DFT results

Sb3Te2Se2 (C2/m), (10-1) surface
functional: r2SCAN+rVV10
surface energy: 0.3 J/m2

Cu3TeS3Cl(11-20) surface (R3m, rhombohedral)
functional: DFT-r2SCAN
surface energy: 0.4 J/m2

GaSiO3(110) surface (I41/a, tetragonal)
functional: DFT-r2SCAN
surface energy: 0.8 J/m2

Cu2ZnIn2S5 (C2221), (510) surface
functional: r2SCAN+rVV10
surface energy: 0.7 J/m2

Ag2MgGeTe4 (I-4), (101) surface
functional: DFT-r2SCAN
remark: may be polar
surface energy: 0.3 J/m2

orthorhombic perovskite YScO3(121) surface
functional: r2SCAN+U+rVV10
surface energy: 1.6 J/m2

ZnV2O6(010) surface (Pbcn, orthorhombic)
functional: r2SCAN+rVV10
surface energy: 0.8 J/m2

YSc2Mg2 (Cmcm), (041) surface
functional: DFT-r2SCAN
surface energy: 1.1 J/m2

cubic perovskite KTaO3(100) surface
functional: r2SCAN+rVV10
remark: may be polar
surface energy: 1.8 J/m2

MgNi2P(201) surface (Pnma, orthorhombic), without spin polarization
functional: DFT-r2SCAN
surface energy: 1.4 J/m2

altaite (PbTe), (311) slab
functional: DFT-r2SCAN
surface energy: 0.3 J/m2

Y4Te2Se (R-3m), (0001) surface
functional: DFT-r2SCAN
surface energy: 0.8 J/m2

Ge4Se3S(1-12) surface (P-1, triclinic)
functional: r2SCAN+rVV10
surface energy: 0.3 J/m2

Ag3Sn4Se8(100) surface (C2/m, monoclinic)
functional: DFT-r2SCAN
surface energy: 0.3 J/m2

Sr3SiO5(101) surface (I4/mcm, tetragonal)
functional: DFT-r2SCAN
remark: may be polar
surface energy: 1.4 J/m2

Pr2Zr2O7 pyrochlore(331) surface
functional: DFT-r2SCAN
surface energy: 1.3 J/m2